Simulation summary

Crystal; Symmetry; Case; Method; Remark; Result
SrRhPF; P4/nmm; In substituting for Rh, 1 in 8; DFT-r2SCAN; -; "lattice parameter along the a axis 4.097 Å; c 8.562 Å; average distance from the impurity site to the 4 nearest atoms 2.541 Å; ΔV_atom/V_atom 2.413 %"
monoclinic FeSbSe; P2₁/c; (001) face, film 11.3 angstroms in thickness; DFT-r2SCAN; doubtful; surface energy σ 0.61 J/m2
Heusler NbRu₂Al; -; substitutional Cd impurity at the Ru site, 1/16 substitution; DFT-r2SCAN; -; DOS within ~0.4 eV of E_F 0.175 states/eV per atom
tetragonal Ti₅Al₁₁; P4mm; substitutional Zn impurity at the Al site (site 7 of 7), 1/22 substitution; OFR2; -; DOS within ~0.4 eV of E_F 0.469 states/eV per atom
tetragonal MgZr₃N₄; I4/mmm; -; DFT-HSE06; doubtful: it includes the strain energy of another functional's geometry; ΔH_f -1.69 eV/atom
tetragonal K₅HBr₄; I4/mmm; (100) face, film 9.2 angstroms in thickness; DFT-PBEsol; -; surface energy σ 0.22 J/m2
HfZrSe3Te; Pm; neutral Hf interstitial, 24-atom cell; HSE06+D3(BJ); -; computed HOMO-LUMO gap 0.000 eV
rhombohedral ordered Hf₀.₅Ti₀.₅N; R3̄m; substitutional C impurity at the N site, 1/14 substitution; DFT-r2SCAN; -; substitutional energy 1.34 eV
cubic TiVCoAl; F4̄3m; -; DFT-r2SCAN; -; ΔH_f -0.43 eV/atom
orthorhombic MgHg₃Se₂Te₂; Pmm2; -; rev-vdW-DF2; -; computed HOMO-LUMO gap 0.058 eV
orthorhombic KCO₂H; Cmcm; (100) face, film 8.8 angstroms in thickness; DFT-HSE06; -; valence band maximum below the vacuum level 7.86 eV
monoclinic Ba₂MgO₃; C2/c; (001) face, film 12.5 angstroms in thickness; DFT-HSE06; -; computed band gap E_g 3.82 eV
Nb5Si4; P63/mcm; neutral B interstitial, 36-atom cell; r²SCAN+SOC; -; DOS within ~0.4 eV of E_F 0.524 states/eV per atom
C14 Laves phase KAg₂; -; -; r²SCAN+D3(BJ)-ATM; doubtful: it includes the strain energy of another functional's geometry; ΔH_f 0.02 eV/atom
rhombohedral NaAgF₂; R3̄m; -; DFT-r2SCAN; without LO-TO splitting; highest optical phonon frequency at Γ 471 cm^-1
monoclinic NbPd; C2/m; (100) face, film 13.6 angstroms in thickness; DFT-r2SCAN; -; surface energy σ 1.94 J/m2
rhombohedral ordered Zr₀.₄Ti₀.₆C; R3̄m; neutral C vacancy (site 2 of 3), 40-atom cell, chemical potentials of the pure elements; SevenNet-0 (machine-learned potential); -; ΔE_f 1.02 eV
orthorhombic Ti₃TaAl₈; Amm2; neutral Ti vacancy (site 1 of 3), 36-site supercell; SCAN; -; DOS within ~0.4 eV of E_F 0.415 states/eV per atom
triclinic Cs₄Se₂TeS₃; P1; -; DFT-PBEsol; -; "harmonic average of the effective mass of holes over crystal directions 1.679 m_0; Cs₂SeS₂–Cs₂SeTe₂ mixing energy (Cmc21 endmembers as reference) 13.66 meV atom⁻¹"
trigonal AlGeP; P3m1; -; TM; -; computed direct band gap 1.250 eV
CuInGa3; P21/m; -; PET-OMat-S (machine-learned potential); -; frequency of the lowest Γ-point optical mode (negative values denote imaginary frequencies) 38.75 cm^-1
Mn₃Ga₂Al₂; -; (100) film, ≈8-Å-thick layer with the outermost Al substituted by In, indices in the ordered crystal's lattice basis; HISS; -; computed band gap E_g 0.00 eV
HfRhSi; Pnma; (001) surface, 11.1 Å film; DFT-r2SCAN; -; "average nearest-neighbor distance ⟨d_NN⟩ 2.511 Å; extent of the slab's atomic coordinates along the surface normal 9.722 Å; closest atom–atom distance 2.376 Å"
β-PtO₂; Pnnm; (001) face, film 7.9 angstroms in thickness; DFT-r2SCAN; -; "average nearest-neighbor distance ⟨d_NN⟩ 1.961 Å; extent of the slab's atomic coordinates along the surface normal 6.390 Å; closest atom–atom distance 1.938 Å"